Simulation summary

| formula | symmetry | method | result | lab value |
|---|---|---|---|---|
| MgCu4Cd2 | R-3 | a learned potential, quasi-harmonic to first order, on a structure that the potential relaxed and DFT didn't | mean linear thermal expansion at 300 K by a learned potential 19.9 10⁻⁶/K; mean Grüneisen parameter at 300 K by a learned potential 2.02; thermal pressure coefficient at 300 K by a learned potential 5.27 MPa/K; thermal expansion along a at 300 K by a learned potential 19.4 10⁻⁶/K; thermal expansion along b at 300 K by a learned potential 19.4 10⁻⁶/K; thermal expansion along c at 300 K by a learned potential 20.9 10⁻⁶/K | - |
| cubic Sc₆Fe₁₅Ga₈ | #225 | a learned potential, quasi-harmonic to first order, on a structure that the potential relaxed and DFT didn't | mean linear thermal expansion at 300 K by a learned potential 16.0 10⁻⁶/K; mean linear thermal expansion from 300 to 1000 K by a learned potential 16.8 10⁻⁶/K; mean Grüneisen parameter at 300 K by a learned potential 1.75; thermal pressure coefficient at 300 K by a learned potential 4.72 MPa/K; thermal expansion along a at 300 K by a learned potential 16.0 10⁻⁶/K; thermal expansion along b at 300 K by a learned potential 16.0 10⁻⁶/K | - |
| BeGaBO4 | R3 | a learned potential, quasi-harmonic to first order, on a structure that the potential relaxed and DFT didn't | mean linear thermal expansion at 300 K by a learned potential 2.2 10⁻⁶/K; mean linear thermal expansion from 300 to 1000 K by a learned potential 4.4 10⁻⁶/K; mean Grüneisen parameter at 300 K by a learned potential 0.50; thermal pressure coefficient at 300 K by a learned potential 1.31 MPa/K; thermal expansion along a at 300 K by a learned potential 1.9 10⁻⁶/K; thermal expansion along b at 300 K by a learned potential 1.9 10⁻⁶/K | - |
| cubic Ti₃Co₂Zn | #227 | a learned potential, quasi-harmonic to first order, on a structure that the potential relaxed and DFT didn't | mean linear thermal expansion at 300 K by a learned potential 10.2 10⁻⁶/K; mean linear thermal expansion from 300 to 1000 K by a learned potential 10.9 10⁻⁶/K; mean Grüneisen parameter at 300 K by a learned potential 1.67; thermal pressure coefficient at 300 K by a learned potential 4.52 MPa/K; thermal expansion along a at 300 K by a learned potential 10.2 10⁻⁶/K; thermal expansion along b at 300 K by a learned potential 10.2 10⁻⁶/K | - |
| monoclinic YBi₃Cr₄O₁₂ | #6 | a learned potential, quasi-harmonic to first order, on a structure that the potential relaxed and DFT didn't | mean linear thermal expansion at 300 K by a learned potential 7.6 10⁻⁶/K; mean linear thermal expansion from 300 to 1000 K by a learned potential 8.9 10⁻⁶/K; mean Grüneisen parameter at 300 K by a learned potential 1.53; thermal pressure coefficient at 300 K by a learned potential 4.41 MPa/K | - |
| cubic LaCo₁₃ | #226 | a learned potential, quasi-harmonic to first order, on a structure that the potential relaxed and DFT didn't | mean linear thermal expansion at 300 K by a learned potential 11.0 10⁻⁶/K; mean linear thermal expansion from 300 to 1000 K by a learned potential 11.6 10⁻⁶/K; mean Grüneisen parameter at 300 K by a learned potential 1.68; thermal pressure coefficient at 300 K by a learned potential 5.10 MPa/K; thermal expansion along a at 300 K by a learned potential 11.0 10⁻⁶/K; thermal expansion along b at 300 K by a learned potential 11.0 10⁻⁶/K | - |
| tetragonal PmPd₅P | #123 | a learned potential, quasi-harmonic to first order, on a structure that the potential relaxed and DFT didn't | mean linear thermal expansion at 300 K by a learned potential 10.9 10⁻⁶/K; mean linear thermal expansion from 300 to 1000 K by a learned potential 11.3 10⁻⁶/K; mean Grüneisen parameter at 300 K by a learned potential 2.10; thermal pressure coefficient at 300 K by a learned potential 5.07 MPa/K; thermal expansion along a at 300 K by a learned potential 11.3 10⁻⁶/K; thermal expansion along b at 300 K by a learned potential 11.3 10⁻⁶/K | - |
| Ti2O3 | R-3c | a learned potential, quasi-harmonic to first order, on a structure that the potential relaxed and DFT didn't | mean linear thermal expansion at 300 K by a learned potential 5.1 10⁻⁶/K; mean linear thermal expansion from 300 to 1000 K by a learned potential 6.5 10⁻⁶/K; mean Grüneisen parameter at 300 K by a learned potential 1.10; thermal pressure coefficient at 300 K by a learned potential 3.28 MPa/K; thermal expansion along a at 300 K by a learned potential 1.4 10⁻⁶/K; thermal expansion along b at 300 K by a learned potential 1.4 10⁻⁶/K | linear thermal expansion coefficient = 26 10⁻⁶/K (along c, 283 to 333 K), Grüneisen parameter = 1.13 |
| hexagonal Zr₆PdAs₂ | #189 | a learned potential, quasi-harmonic to first order, on a structure that the potential relaxed and DFT didn't | mean linear thermal expansion at 300 K by a learned potential 7.7 10⁻⁶/K; mean linear thermal expansion from 300 to 1000 K by a learned potential 8.0 10⁻⁶/K; mean Grüneisen parameter at 300 K by a learned potential 1.55; thermal pressure coefficient at 300 K by a learned potential 3.07 MPa/K; thermal expansion along a at 300 K by a learned potential 4.9 10⁻⁶/K; thermal expansion along b at 300 K by a learned potential 4.9 10⁻⁶/K | - |
| cubic HfZr₂N₄ | #227 | a learned potential, quasi-harmonic to first order, on a structure that the potential relaxed and DFT didn't | mean linear thermal expansion at 300 K by a learned potential 5.0 10⁻⁶/K; mean linear thermal expansion from 300 to 1000 K by a learned potential 6.1 10⁻⁶/K; mean Grüneisen parameter at 300 K by a learned potential 1.42; thermal pressure coefficient at 300 K by a learned potential 3.30 MPa/K; thermal expansion along a at 300 K by a learned potential 5.0 10⁻⁶/K; thermal expansion along b at 300 K by a learned potential 5.0 10⁻⁶/K | - |
| monoclinic Sc₂GaS₄ | #12 | a learned potential, quasi-harmonic to first order, on a structure that the potential relaxed and DFT didn't | mean linear thermal expansion at 300 K by a learned potential 8.8 10⁻⁶/K; mean linear thermal expansion from 300 to 1000 K by a learned potential 9.6 10⁻⁶/K; mean Grüneisen parameter at 300 K by a learned potential 0.64; thermal pressure coefficient at 300 K by a learned potential 1.08 MPa/K | - |
| rock-salt cobaltous oxide | - | a learned potential, quasi-harmonic to first order, on a structure that the potential relaxed and DFT didn't | mean linear thermal expansion at 300 K by a learned potential 10.0 10⁻⁶/K; mean linear thermal expansion from 300 to 1000 K by a learned potential 11.4 10⁻⁶/K; mean Grüneisen parameter at 300 K by a learned potential 1.55; thermal pressure coefficient at 300 K by a learned potential 5.63 MPa/K; thermal expansion along a at 300 K by a learned potential 10.0 10⁻⁶/K; thermal expansion along b at 300 K by a learned potential 10.0 10⁻⁶/K | linear thermal expansion coefficient = 15 10⁻⁶/K (mean), Grüneisen parameter = 2.175 (rock salt, single crystal, 303 K, ultrasonic pulse), linear thermal expansion coefficient = 15 10⁻⁶/K (298 to 623 K) |
| cubic Pm₃Pd₂₀As₆ | #225 | a learned potential, quasi-harmonic to first order, on a structure that the potential relaxed and DFT didn't | mean linear thermal expansion at 300 K by a learned potential 12.9 10⁻⁶/K; mean linear thermal expansion from 300 to 1000 K by a learned potential 13.2 10⁻⁶/K; mean Grüneisen parameter at 300 K by a learned potential 2.49; thermal pressure coefficient at 300 K by a learned potential 5.99 MPa/K; thermal expansion along a at 300 K by a learned potential 12.9 10⁻⁶/K; thermal expansion along b at 300 K by a learned potential 12.9 10⁻⁶/K | - |
| α-boric oxide | - | a learned potential, quasi-harmonic to first order, on a structure that the potential relaxed and DFT didn't | mean linear thermal expansion at 300 K by a learned potential 12.7 10⁻⁶/K; mean Grüneisen parameter at 300 K by a learned potential 0.78; thermal pressure coefficient at 300 K by a learned potential 1.78 MPa/K; thermal expansion along a at 300 K by a learned potential 3.5 10⁻⁶/K; thermal expansion along b at 300 K by a learned potential 3.5 10⁻⁶/K; thermal expansion along c at 300 K by a learned potential 31.1 10⁻⁶/K | B2O3 (amorphous): linear thermal expansion coefficient = 15.93 10⁻⁶/K (273 to 373 K), Grüneisen parameter = 0.35 (293 K), linear thermal expansion coefficient = 15 10⁻⁶/K (glass); B2O3 (amorphous, glass): linear thermal expansion coefficient = 15.11 10⁻⁶/K (293 to 473 K, 0.01 mol% Na2O) |
| trigonal ScIn₃S₆ | #163 | a learned potential, quasi-harmonic to first order, on a structure that the potential relaxed and DFT didn't | mean linear thermal expansion at 300 K by a learned potential 10.8 10⁻⁶/K; mean linear thermal expansion from 300 to 1000 K by a learned potential 11.5 10⁻⁶/K; mean Grüneisen parameter at 300 K by a learned potential 0.33; thermal pressure coefficient at 300 K by a learned potential 0.40 MPa/K; thermal expansion along a at 300 K by a learned potential 15.3 10⁻⁶/K; thermal expansion along b at 300 K by a learned potential 15.3 10⁻⁶/K | - |
| orthorhombic Cu₂Ag₆Zn₃Si₂ | #51 | a learned potential, quasi-harmonic to first order, on a structure that the potential relaxed and DFT didn't | mean linear thermal expansion at 300 K by a learned potential 19.1 10⁻⁶/K; mean Grüneisen parameter at 300 K by a learned potential 1.97; thermal pressure coefficient at 300 K by a learned potential 5.04 MPa/K; thermal expansion along a at 300 K by a learned potential 26.5 10⁻⁶/K; thermal expansion along b at 300 K by a learned potential 6.3 10⁻⁶/K; thermal expansion along c at 300 K by a learned potential 24.6 10⁻⁶/K | - |
| monoclinic Sc₂InS₄ | #12 | a learned potential, quasi-harmonic to first order, on a structure that the potential relaxed and DFT didn't | mean linear thermal expansion at 300 K by a learned potential 5.6 10⁻⁶/K; mean linear thermal expansion from 300 to 1000 K by a learned potential 6.2 10⁻⁶/K; mean Grüneisen parameter at 300 K by a learned potential 0.36; thermal pressure coefficient at 300 K by a learned potential 0.60 MPa/K | - |
| cubic OsAl | #221 | a learned potential, quasi-harmonic to first order, on a structure that the potential relaxed and DFT didn't | mean linear thermal expansion at 300 K by a learned potential 7.2 10⁻⁶/K; mean linear thermal expansion from 300 to 1000 K by a learned potential 7.8 10⁻⁶/K; mean Grüneisen parameter at 300 K by a learned potential 1.92; thermal pressure coefficient at 300 K by a learned potential 5.27 MPa/K; thermal expansion along a at 300 K by a learned potential 7.2 10⁻⁶/K; thermal expansion along b at 300 K by a learned potential 7.2 10⁻⁶/K | - |
| monoclinic Mg₃WO₆ | #7 | a learned potential, quasi-harmonic to first order, on a structure that the potential relaxed and DFT didn't | mean linear thermal expansion at 300 K by a learned potential 9.1 10⁻⁶/K; mean linear thermal expansion from 300 to 1000 K by a learned potential 11.0 10⁻⁶/K; mean Grüneisen parameter at 300 K by a learned potential 1.41; thermal pressure coefficient at 300 K by a learned potential 4.26 MPa/K | - |
| MgMnNi4SnGe | F-43m | a learned potential, quasi-harmonic to first order, on a structure that the potential relaxed and DFT didn't | mean linear thermal expansion at 300 K by a learned potential 16.4 10⁻⁶/K; mean linear thermal expansion from 300 to 1000 K by a learned potential 17.0 10⁻⁶/K; mean Grüneisen parameter at 300 K by a learned potential 2.25; thermal pressure coefficient at 300 K by a learned potential 6.64 MPa/K; thermal expansion along a at 300 K by a learned potential 16.4 10⁻⁶/K; thermal expansion along b at 300 K by a learned potential 16.4 10⁻⁶/K | - |
| Li3MgNiO2F3 | I4mm | a learned potential, quasi-harmonic to first order, on a structure that the potential relaxed and DFT didn't | mean linear thermal expansion at 300 K by a learned potential 19.6 10⁻⁶/K; mean Grüneisen parameter at 300 K by a learned potential 1.68; thermal pressure coefficient at 300 K by a learned potential 6.44 MPa/K; thermal expansion along a at 300 K by a learned potential 18.4 10⁻⁶/K; thermal expansion along b at 300 K by a learned potential 18.4 10⁻⁶/K; thermal expansion along c at 300 K by a learned potential 22.0 10⁻⁶/K | - |
| orthorhombic YReCo | #74 | a learned potential, quasi-harmonic to first order, on a structure that the potential relaxed and DFT didn't | mean linear thermal expansion at 300 K by a learned potential 7.8 10⁻⁶/K; mean linear thermal expansion from 300 to 1000 K by a learned potential 8.1 10⁻⁶/K; mean Grüneisen parameter at 300 K by a learned potential 1.45; thermal pressure coefficient at 300 K by a learned potential 3.36 MPa/K; thermal expansion along a at 300 K by a learned potential 10.4 10⁻⁶/K; thermal expansion along b at 300 K by a learned potential 7.2 10⁻⁶/K | - |
| cubic V₃Co₂SiO | #227 | a learned potential, quasi-harmonic to first order, on a structure that the potential relaxed and DFT didn't | mean linear thermal expansion at 300 K by a learned potential 8.9 10⁻⁶/K; mean linear thermal expansion from 300 to 1000 K by a learned potential 9.9 10⁻⁶/K; mean Grüneisen parameter at 300 K by a learned potential 1.81; thermal pressure coefficient at 300 K by a learned potential 5.91 MPa/K; thermal expansion along a at 300 K by a learned potential 8.9 10⁻⁶/K; thermal expansion along b at 300 K by a learned potential 8.9 10⁻⁶/K | - |
| tetragonal hafnium germanate | #88 | a learned potential, quasi-harmonic to first order, on a structure that the potential relaxed and DFT didn't | mean linear thermal expansion at 300 K by a learned potential 4.2 10⁻⁶/K; mean linear thermal expansion from 300 to 1000 K by a learned potential 5.5 10⁻⁶/K; mean Grüneisen parameter at 300 K by a learned potential 1.08; thermal pressure coefficient at 300 K by a learned potential 3.06 MPa/K; thermal expansion along a at 300 K by a learned potential 3.2 10⁻⁶/K; thermal expansion along b at 300 K by a learned potential 3.2 10⁻⁶/K | - |